(11-20) wurtzite BN surface, 6.4 Å slab by PBEsol -> electron affinity 2.98 eV; vs observed: BN (cubic, F-43m): electron affinity -0.3 eV
TaAsBr (space group R3m, No. 160), ultrathin sheet, number of layers: 1 by PBE+rVV10L -> theoretical energy gap 0.00 eV
ScZnAlO4 (space group R3m), Si substituting for Al, 1 in 4 by MACE-MPA-0 (machine-learned potential) -> substitution energy E$_{sub}$ 1.85 eV
(010) Mo$_{3}$Al surface (space group Immm, No. 71), 6.6 Å slab by SevenNet-l3i5 (machine-learned potential) -> surface formation energy 2.30 J m-2